Calculated properties

Task: estimate the GAM result for MgCd2ZnSe4 [#111].
Answer: min. optical phonon freq. at Γ (imag. as negative) 48.61 cm^-1